Computed values

compound  symmetry  method  remark  mean density of states in a window of roughly ±0.2 eV centred on EF [states/eV per atom]
AuAlF6  R-3  r2SCAN meta-GGA  doubtful: a missing or small moment may come from starting with too little spin, or none  1.274
Ti3Se2Te4  P-3m1  rev-vdW-DF2  -  0.510